DFT results

| Compound | Symmetry | Case | Method | Average Br-site bond length (4 nearest neighbors) [Å] |
|---|---|---|---|---|
| HgZnBiBr | P3m1, trigonal | constrained to the HgZnBiI lattice | DFT-PBE | 3.114 |